AlBP2 (R3m, no. 160), under 2 GPa pressure by HSE => computed band gap 1.27 eV
NiK2F2Br2 (C2/m, no. 12) by GW (G0W0@r²SCAN) => computed band gap 5.22 eV
TiNaKRbOF5 (Imm2, no. 44) by DD-r²SCANH+SOC => computed band gap 9.41 eV
Al2InN3 (I-4m2, no. 119), under 20 GPa pressure by HSE => computed band gap 3.48 eV
GaAg2BSSe3 (P1, no. 1), (001)-plane biaxial strain: +1% by HSE => computed band gap 2.17 eV
ε-tantalum(III) nitride (P-62m, no. 189), (0001)-plane biaxial strain: -1.6% by HSE => computed band gap 0.00 eV [experiment: unstrained TaN (ε, hexagonal, P-62m): band gap = 0 eV (a metal, no gap)]
Ga2SrSe2Te2 (Cccm, no. 66) by PBE0 => computed band gap 2.58 eV
SnCuAg2 (P2/m, no. 10), keeping the Ag2CuAl lattice by HISS => computed band gap 0.00 eV